Simulation summary

Formula & Symmetry & Case & Method & Result & expt. \\
\hline
Ba5Ta4O15 & P-3m1 & (0001) surface & the study of adsorption in HSE06+D4 (starting from r2SCAN's structures) & energy of adsorption of CO from the D4-corrected HSE06 hybrid functional -0.35 eV & - \\
Sn15SiH64 & P1 & (-111) surface & r2SCAN+rVV10 & surface formation energy 0.08 J m-2 & - \\
SrCaSn & Pnma & - & hybrid DFT (HSE06) & computed minimum vertical gap between the valence and conduction bands 0.61 eV & - \\
In4SiS4 & Pa-3 & - & DFT (r2SCAN) & E_f -0.61 eV/atom & - \\
Mg4TeSe2S & P-4m2 & point defect Cu_Mg & r2SCAN+rVV10, against HSE06's band edges & acceptor energy level E_A measured from the top of the valence band 1.60 eV; ionization energy of the deepest defect level, measured from the nearer band edge 1.27 eV; defect emission peak energy 1.03 eV; classical capture barrier height in the configuration coordinate diagram 1.14 eV & - \\
NaH2AsO4·H2O & P2_1/m & - & hybrid DFT (HSE06) & computed minimum vertical gap between the valence and conduction bands 6.17 eV & - \\
LuBi3Cu4W8O32 & P-1 & (013)-oriented surface & DFT (r2SCAN) & ionization potential 5.50 eV & - \\
thortveitite-type indium digermanate & C2/m & - & DFT (r2SCAN) & mass per unit volume 5.66 g/cm3; formation energy with respect to competing phases -5 meV atom⁻¹; cohesion energy 4.79 eV/atom & - \\
Zn15BeO16 & Cm & - & r2SCANh & V/N 11.4 A^3/atom & - \\
Bi2GeS4 & R-3m & - & r2SCAN+rVV10 & shear modulus μ 25 GPa; Young's modulus E 62 GPa & - \\
HfZrW4 & F-43m & (311)-oriented surface & DFT (r2SCAN) & molecular H2 adsorption energy (DFT, r2SCAN) -0.57 eV & - \\
Zn2AlO2N & Cmc21 & - & the study of doping limits (r2SCAN+rVV10, against HSE06's band edges) & n-type pinning energy below the CBM 0.33 eV; p-type doping limit above the VBM 1.89 eV & - \\
B2 ScAg & - & - & DFT (r2SCAN) & mass per unit volume 6.37 g/cm3; formation energy with respect to competing phases -23 meV atom⁻¹; cohesion energy 3.71 eV/atom; N(E_F) 0.68 per eV per atom & - \\
Zr4C3N & R-3m & (01-18)-oriented surface, slab: large & learned potential, on a structure that it relaxed and DFT didn't & O adsorption energy from a machine-learned potential (geometry optimized with that potential, not DFT) -0.15 eV & - \\
BaIn2O4 & P2_1/c & point defect Cl_i & the study of a defect in DD-RSH-CAM (with r2SCAN's lattice and size correction) & DD-RSH-CAM donor transition level below the conduction band minimum 2.47 eV; DD-RSH-CAM acceptor ionisation energy of the defect, measured from the valence band edge 2.46 eV; min(E_T − E_V, E_C − E_T) for the deepest defect level in DD-RSH-CAM 1.45 eV & - \\
YbAu3 & Pmmn & (012) surface & r2SCAN+rVV10 & vacuum work function 4.65 eV & - \\
LaMo6Se4S4 & P1 & - & DFT (r2SCAN) & mass per unit volume 6.38 g/cm3; formation energy with respect to competing phases 6 meV atom⁻¹; cohesion energy 4.99 eV/atom; N(E_F) 0.52 per eV per atom & - \\
chalcopyrite silver gallium ditelluride & - & point defect Sb_Te & r2SCAN+rVV10, against HSE06's band edges & ionization energy of the deepest defect level, measured from the nearer band edge 0.43 eV; dopant acceptor ionisation energy from the valence-band edge 0.43 eV & - \\
RaTi2O5 & Pnma & - & HSE06 with spin-orbit coupling where it matters, over all directions & electron effective mass 2.15 m0 & - \\
CaMg2Ga4 & C2/c & - & DFT (r2SCAN) & V/N 20.8 A^3/atom & - \\
Mg2PbSnP4 & I-4 & - & DFT (r2SCAN) & total (electronic + ionic) dielectric constant ε_0 for screening of a point charge 12.5 & - \\
HfMnPt6 & P4/mmm & - & DFT (r2SCAN) & minimum anti-site pair energy 0.24 eV & - \\
C40 titanium disilicide & - & no spin & DFT (r2SCAN) & mass per unit volume 4.12 g/cm3; cohesion energy 5.18 eV/atom; N(E_F) 0.387 per eV per atom & TiSi2 (Fddd): density 4.043 g/cm³ \\
C3AsN3F8 & C2/c & - & r2SCAN+rVV10 & magnetization M 0.00 μB per atom & - \\